DFT results

tetragonal InGaAs₂ (112) [zincblende (110)] on a tetragonal CuGaTe₂ (110) substrate, fit 2 by r2SCAN+rVV10 -> work of separation W_sep 1.19 J/m^2, smallest atom-to-atom distance between the two slabs 2.35 Å, interface dipole energy -0.02 eV
PdH/6H-SiC (000-1) stack by r2SCAN -> interfacial energy γ 0.28 J/m^2
fcc Pt (111) on an orthorhombic FeAl₃Si₂ (110) substrate by r2SCAN+rVV10 -> ideal work of separation 4.47 J/m^2, shortest nearest-neighbour distance across the interface 2.29 Å, work function of Pt minus that of FeAl₃Si₂ 1.23 eV
BeCu/BeTe (110) stack by r2SCAN -> interfacial energy γ 1.64 J/m^2
cubic Cu₃Au (100) on a tetragonal Ba₂SnO₄ (001) substrate by r2SCAN+rVV10 (remark: this method failed a lab check: work of separation) -> ideal work of separation 0.83 J/m^2
TiZn2 on AlAs(001) by r2SCAN -> interfacial energy γ 0.87 J/m^2
amorphous Mg0.6Zr0.4O1.4 on 4H-SiC by r2SCAN (remark: a learned potential made the glass) -> density of the dielectric 4.091 g/cm3, optical permittivity of the dielectric 3.584
orthorhombic TlF (100)/rhombohedral ZnSnF₆ (01-12) heterojunction by r2SCAN+rVV10 with HSE06 band edges -> ΔEv (TlF relative to ZnSnF₆) 5.60 eV, ΔEc (TlF relative to ZnSnF₆) 2.77 eV